{"compound": "SrMg3PbN4", "space_group": "P-1", "system": "P1 order with 27% unlike pairs", "method": "PET-MAD-S 1.6+D3(BJ) (machine-learned potential)", "remark": "doubtful: a label or description may not fit the structure that was computed", "ΔE relative to the Cm ordered structure (46% unlike pairs) [meV atom⁻¹]": -7.963}
{"compound": "Mg2CuInSe4", "space_group": "P1", "system": "Cm order with 54% unlike pairs", "method": "DFT-PBEsol", "ΔE relative to the Cm ordered structure (46% unlike pairs) [meV atom⁻¹]": 14.51}